clinopyroxene MgFeSi2O6 [C2/c]
functional: r2SCAN
computed band gap: 0.67 eV

Nb$_8$Ga$_7$BiO$_{32}$ [P1, triclinic], non-spin-polarized
functional: r2SCANh
computed band gap: 3.95 eV